We ran r2SCAN+D3(BJ) on ordered Hf0.25Zr0.75O2 in P-42m (under biaxial strain of -3% in the (110) plane) and found that its calculated direct gap Eg,dir is 4.636 eV.
In the lab, In2O3 (cubic, Ia-3) shows a band gap of 2.8 eV (direct). We ran HSE06@PBE on corundum-type In2O3 in R-3c and found that its calculated direct gap Eg,dir is 2.651 eV.
In experiments on unstrained Ca2Si (Pnma), the band gap is 0.9 eV (298 K). When Ca2Si in Pnma (on the lattice of Sr2Si) is calculated with r2SCAN, the calculated direct gap Eg,dir is 0.624 eV.
When CdSn3O4 in Cm is calculated with HSE06@PBE, the calculated direct gap Eg,dir is 1.637 eV.
When ordered WSe1.75Te0.25 in P3m1 (under biaxial strain of +2% in the (0001) plane) is calculated with LDA, the calculated direct gap Eg,dir is 0.946 eV.
As measured, unstrained PbF2 (CaF2 type, Fm-3m) has a band gap of 5.0 eV (approximate). When PbF2 in Fm-3m (+3% biaxial strain in the (111) plane, other dimensions held) is calculated with LDA, the calculated direct gap Eg,dir is 4.342 eV.
We ran PBEsol on ordered Zr0.5Hf0.5O2 in Cmmm and found that its calculated direct gap Eg,dir is 3.538 eV.
In the lab, AlSb (F-43m) shows a smallest direct gap of 2.22 eV (single crystal, 300 K, p-type, electroreflectance). When wurtzite AlSb ([11-20]–[0001] shear strain: +2.25%) is calculated with LDA, the calculated direct gap Eg,dir is 1.032 eV.
Measurements on unstrained BaTiO3 (P4mm) find a smallest direct gap of 3.05 eV (298 K, optical absorption). When rhombohedral BaTiO3 in R3m (+2% biaxial strain in the (0001) plane) is calculated with PBE, the calculated direct gap Eg,dir is 2.915 eV.
We ran HSEsol on Ge-I and found that its calculated direct gap Eg,dir is 0.257 eV.
When ordered Mg0.5Zn0.5Se in Cm (uniaxially strained by +2.4% along [001]) is calculated with HSE06@PBE, the calculated direct gap Eg,dir is 2.754 eV.
When Ga2PN in P-4m2 is calculated with HSEsol, the calculated direct gap Eg,dir is 0.256 eV.